Task: estimate the r²SCAN shifted to the HSE06 gap result for KAmO2(CO3) (space group P63/mmc).
Answer: refractive index at 589 nm (across c) 1.85 and refractive index at 589 nm (along c) 1.95